First-principles data

WBaSb2 [#139]
functional: MACE-MPA-0 (machine-learned potential)
minimum optical phonon frequency ω_min at the Γ point (imaginary modes negative): -82.97 1/cm